Calculated properties

keithconnite (Pd20Te7) by RPBE => adsorption energy of OH less that of OOH by RPBE -3.31 eV